Computed values

r2SCAN predicts that an In atom (bonded to 5 O; to 6 O without the defect; 2.58 Å from the defect) at an O vacancy holding one H (charge +1; as H on metal; the missing O was bonded to 2 In, 1 Ga and 1 Zn; nearest metals Ga at 1.7 Å, Zn at 2.0 Å, In at 2.6 Å, In at 2.9 Å and Ga at 3.2 Å) in InGaZnO$_{4}$ in a low-density amorphous state at 5.53 g/cm³ (remark: not checked against measurements; a learned potential made the glass; without the cell's charged background, about 0.2 eV higher per unit of positive charge; with the core hole its sign may differ) has an initial-state In 1s core-level binding energy shift relative to the In average in the defect-free film of 0.50 eV and an initial-state In 1s core-level binding energy shift relative to the same atom in the defect-free structure of 0.32 eV.